Computed values

Compound, Space group, Case, Method, Remark, Minimum first-shell coordination distance d_min of H [Å], Longest H–neighbour distance in the first coordination sphere [Å]
C4H9NO4Se, No. 7, -, r2SCAN+D3(BJ), -, 1.024, 1.092
C8H18N2Te4, C2/m, -, r2SCAN+D3(BJ), -, 1.056, 1.096
C7H4NiO2S7, No. 15, -, r2SCAN+D3(BJ), -, 1.088, 1.092
C18H10Cl2N2O4, P21/c, at 6 GPa, r2SCAN+D3(BJ), doubtful: a label or description may not fit the structure that was computed, 1.072, 1.097
LiH4PCO3, No. 14, -, r2SCAN+D3(BJ), -, 0.999, 1.090
alpha-tetrathiafulvalene (C6H4S4), -, -, r2SCAN+D3(BJ), -, 1.080, 1.081
C10H10Cl4N2Pt, No. 12, -, r2SCAN+D3(BJ), -, 1.031, 1.082
C4H4As8, No. 14, -, r2SCAN meta-GGA, -, 1.088, 1.091